Crystal  Symmetry  System  Method  Remark  Result
ZrHfO4  Pc  W_Hf-La_Zr pair, polar orthorhombic phase, Hf and Zr in alternate (001) planes, charge 0, spin 1/2, about C1 symmetry, nucleus: O with 1 W at 1.94 Å, 1 Zr at 2.24 Å and 1 Hf at 2.25 Å, 1.94 Å from the atom with the most spin  DFT-HSE06  -  principal ¹⁷O hyperfine value (smallest in size) 8.77 MHz; principal ¹⁷O hyperfine value (middle in size) 9.89 MHz; principal ¹⁷O hyperfine value (largest in size) -18.2 MHz; core-polarization part of the isotropic ¹⁷O hyperfine coupling 4.90 MHz
interstitial Cl in amorphous In-Ga-Zn-O with an In:Ga:Zn atomic ratio of 10:1:1  -  avg. over sites  HISS + transition-state theory with r2SCAN prefactors  a learned potential made the glass; not checked against measurements; a lower hop is often missed; one hop doesn't show how mobile it is  log10 of the lowest-barrier hop's rate per second (charge -1, Cl moves to another place, at 100 °C) -12.8; log10 of the lowest-barrier hop's rate per second (charge -1, Cl moves to another place, at 250 °C) -5.3; log10 of the lowest-barrier hop's rate per second (charge -1, Cl moves to another place, at 400 °C) -1.1
4H-SiC  P63mc  vanadium (V, which isn't a vacancy) on Si's site next to interstitial F, 4H polytype, charge 0, on the Si site with 4 C at 1.89 to 1.90 Å, atom: F with 2 Si at 1.88 Å, 1 V at 1.90 Å and 6 C at 2.26 to 2.31 Å, part of the defect  r2SCAN ΔSCF  such values missed their lab check, which had only other elements  core-level F 1s binding-energy shift (relative to F on C's site at charge +1) -2.33 eV; initial-state part of the F 1s shift (relative to F on C's site at charge +1) -2.20 eV; final-state (screening) part of the F 1s shift (relative to F on C's site at charge +1) -0.13 eV
TaBr on Al-precovered (6.5 nm⁻²), Al-terminated Al3Ta(110)  -  periodic surface cell of 1.4 square nanometres  rev-vdW-DF2  -  net Bader charge on the adsorbate -0.46 e; work function change on adsorption 0.25 eV; highest harmonic wavenumber of the adsorbate 234 cm-1
hafnium-substituted rock-salt MgO with 2 Mg vacancies, 2 Hf for Mg per 16 formula units  -  lowest-energy ordering found, stress-free, C2/m symmetry, pseudocubic a ≤ b ≤ c, single-domain clamped crystal at 0 K  r2SCAN+rVV10 with PBEsol's Born charges and ε∞  not checked against measurements; r2SCAN+rVV10 misses the rise in permittivity seen in real (Be,Mg)O films  permittivity between fields of ±1 MV/cm (along c) 13.1; polarization induced by 1 MV/cm (along c) 1.07 μC/cm²; energy density stored at 1 MV/cm (along c) 0.53 J/cm³
oxygen vacancy with 2 adjacent Hf replaced by 2 Al near the interface between amorphous HfO2 and amorphous SiO2  -  at a depth of 1.2 Å in amorphous HfO2 from interface 1  TASK  one site in one model; one charge is only metastable; the glass itself may hold the carrier; a nearby site is lower; a lower state of another sort isn't counted; includes a wider rearrangement of the stack; the same calculation in HSE06 missed its lab check  transition level above valence band of amorphous HfO2 (0/-1) 5.91 eV
ZrB2  P6/mmm  Mn migration by the interstitial mechanism  DFT-r2SCAN  -  Bader charge of Mn (at the transition state) -0.15 e; magnetic moment of Mn (at the transition state) 0.73 μB; relaxation volume (at the transition state) 17.5 Å³; shortest Mn-Zr distance (at the transition state) 1.95 Å; shortest Mn-B distance (at the transition state) 1.96 Å
MoF6 adsorbed on hydroxylated bixbyite In2O3(111), with 3.4 bridging OH per nm²  -  coverage 0.56 per nm², intact  HSE06-D3//r2SCAN+rVV10  not checked against measurements; at best metastable, as a reacted form is lower in r2SCAN+rVV10; a bond of the surface opens  adsorption energy (negative if bound) -2.05 eV
hydrogen-covered InN(0001)  -  reaction In(CH3)3(g) + H* → In(CH3)2* + CH4(g) (exchange with a surface group; the molecule's C atom bonds to the surface group's H atom, and the rest of the molecule stays on the surface) at a surface In atom, 3/4 ML H, 1.30 nm² supercell  HSE06-D3(BJ)//r2SCAN+rVV10  not checked against measurements; a carrier lies partly on the slab's underside; other bonds change too  activation barrier (from the start of the path) 1.67 eV; transition-state energy (relative to the separated reactants) -0.02 eV
reconstructed amorphous Al2O3 with F  -  recoil ejection of AlF from the surface, collective outward-normal kick to AlF including bridging ligands, 4 Al-O, 1 Al-F and 1 F-Al surface bonds, Al 2.99 Å below the highest atom, 1.11 nm² cell, 0 K  r2SCAN molecular dynamics  not checked against measurements; a learned potential made the glass; the threshold for a recoil of one of its atoms alone could be quite different  threshold recoil energy (at which the Al leaves as AlF2) 20.5 eV
ZrN  Fm-3m  in shear on (110) along [001], other stresses relaxed  DFT-r2SCAN  -  strain energy (at 21% shear strain) 227.0 meV/atom; strain energy (at 24.5% shear strain) 313.5 meV/atom; strain energy (at 28% shear strain) 414.8 meV/atom; strain energy (at 31.5% shear strain) 530.1 meV/atom
the reaction N2H4* → NH2NH* + H* on Mo(110) precovered with 7.1 CO per nm²  -  1.12 nm² cell  rev-vdW-DF2  this method missed its lab check on clean surfaces' barriers; any barrier to entering the layer is left out  energy of the transition state relative to the gas-phase reactant -1.25 eV